Within r2SCAN meta-GGA, AlB2-type scandium diboride (remark: not checked against measurements) is found to have an a-axis ρ₀λ figure of merit in the constant-mean-free-path approximation of 9.99 ×10⁻¹⁶ Ω m², a (ρ₀λ)_c, constant mean free path of 12.1 ×10⁻¹⁶ Ω m² and an orientation-averaged ρ₀λ figure of merit in the constant-mean-free-path approximation of 10.6 ×10⁻¹⁶ Ω m².

Within DD-PBE0 on HSE06 geometries, a Cr substitutional on Ga (CrGa) in IGZO in P2/m, monoclinic (Ga and Zn ordered in rows, charge 0, spin 3/2, about Cs symmetry, nucleus: Cr with 5 O at 1.90 to 2.04 Å, part of the defect and with the most spin) (remark: transition-metal guests' couplings missed their lab check; the orbital term is left out, and may be large) is found to have an A<sub>iso</sub>(⁵³Cr) of 29.1 MHz and a b(⁵³Cr) (hyperfine convention A∥ = a<sub>iso</sub> + 2b) of 1.96 MHz.

Within ωB97M-V/SMD//B3LYP-D4, the aqueous cleavage of the Si-Si bond of SiF-Si at a corner of a ten-atom cage cut from silicon and capped with H, as on a (111) face (a cluster model of silicon) by HF (microsolvated by 3 extra waters, 1 mol/L etchant, associative route) (remark: this method missed its lab check; no saddle was found, so a constrained structure stands in for it) is found to have a free energy of the Si–Si cleavage transition state TS2 at 25 °C relative to the reactants at infinite separation of 91.7 kJ mol⁻¹.

In on Hf's site next to N on O's site in monoclinic HfO2 in P21/c (charge +4, at a 3-fold site of O, C1 symmetry, local vibrational mode: the 2nd highest of 3, mainly a stretch of O-N) was studied in PBEsol at r²SCAN's lattice (remark: its lab check passed, but had no case like this; the structure may be metastable in r2SCAN), where its mode frequency (harmonic) equals 1156 1/cm.